First-principles data

Calculations on Cu12Ga3Ge (Fmm2) with PBEsol yield a computed Eg of 0.00 eV.
With r²SCAN+D3(BJ), we obtain for the Sc5C(11-20) surface (R-3m) (film thickness 8.1 Å) a computed Eg of 0.00 eV.
Calculations on the Ru2Ir3Zn(110) surface (P4/mmm) (film thickness 7.6 Å) with TASK yield a computed Eg of 0.00 eV.
With HSE12s, we obtain for the Sr2ScSbO6(010) surface (P2_1/c) (film thickness 8.5 Å) a computed Eg of 4.07 eV.
Calculations on the Sc7Co2S2(010) surface (Imm2) (film thickness 20.3 Å) with HSE12s yield a computed Eg of 0.00 eV.
With EV93, we obtain for the MgPt2Si2(010) surface (C2/m) (film thickness 3.4 Å) a computed Eg of 0.00 eV.
Calculations on CuInTeS (Cc) with HSE06 yield a computed Eg of 1.12 eV.
Calculations on the BaCd2(110) surface (Imma) (film thickness 6.6 Å) with r²SCAN+rVV10+SOC yield a computed Eg of 0.00 eV.
With r2SCAN, we obtain for Ba4PdAu (C2/c) a computed Eg of 0.00 eV.
Calculations on Li4YLu3Pt4Ge4 (P-43m) with ωB97X yield a computed Eg of 4.53 eV.
With GW (G0W0@PBEsol), we obtain for the Ga4AlN3P2(100) surface (C2) (film thickness 7.7 Å) (remark: doubtful: the cells may differ in a second way, such as a distortion that only some of them made, so their differences needn't come from the stated change) a computed Eg of 1.68 eV.
With HSE06, we obtain for a (0001) slab of TiGe2 (titanium digermanide) (t ≈ 11 Å, outermost Ti atoms replaced with Ta) a computed Eg of 0.00 eV.
Calculations on the Sr2Pb(001) surface (Pnma) (film thickness 20.2 Å) with HISS+SOC (remark: doubtful: the gap is so narrow that the bands may be crossed or inverted) yield a computed Eg of 0.03 eV.
With HSE06, we obtain for the Ti8Si(100) surface (I4/mmm) (film thickness 17.2 Å) a computed Eg of 0.00 eV.
With rev-vdW-DF2, we obtain for Ga2Se2S3 (Cm) a computed Eg of 1.97 eV.
Calculations on KB2PO6 (P-1) with HLE17 yield a computed Eg of 5.80 eV.
Calculations on CoPdAu2Sn4 (C2/m) with HSE06 yield a computed Eg of 0.00 eV.
With HSE06, we obtain for Ba2NH (P-3m1) a computed Eg of 2.44 eV.
Calculations on the (110) surface of NpCl4 (neptunium tetrachloride) (I4_1/amd) (film thickness 17.4 Å) with PBEsol (remark: doubtful) yield a computed Eg of 0.00 eV.
With HSE06, we obtain for the Au3Ag6In2(100) surface (C2/m) (film thickness 8.7 Å) a computed Eg of 0.00 eV.
Calculations on Cu2HfS2Se (C2/m) with r2SCAN yield a computed Eg of 0.92 eV.
With r2SCAN, we obtain for the KNaZnO2(110) surface (C2/c) (film thickness 9.7 Å) a computed Eg of 2.01 eV.
With HSEsol, we obtain for InSnBi (F-43m) a computed Eg of 0.00 eV.
Calculations on ordered Rb0.8K0.2H (R-3m) with LDA yield a computed Eg of 2.59 eV.
With r2SCAN, we obtain for the Y4SiAs2Se(100) surface (I-4m2) (film thickness 5.7 Å) a computed Eg of 0.00 eV.
With HSE06, we obtain for the Pt5Cu4(100) surface (I4/mmm) (film thickness 4.0 Å) a computed Eg of 0.00 eV.
Calculations on LiCaInF6 (P3) with SCAN0 yield a computed Eg of 8.03 eV.
Calculations on the Na3Tl2Br5(100) surface (C2/m) (film thickness 12.6 Å) with HSE06 yield a computed Eg of 4.34 eV.
With PBEsol, we obtain for WPd3 (Pmmn) a computed Eg of 0.00 eV.
Calculations on the CsLuTe2(11-20) surface (R-3m) (film thickness 8.8 Å) with EV93 yield a computed Eg of 2.01 eV.
With mBEEF, we obtain for CaLaY2In8 (R3m) a computed Eg of 0.00 eV.
Calculations on the (110) surface of Ra2TlTaO6 (Fm-3m) (9.0 Å film) with HSE12s yield a computed Eg of 1.92 eV.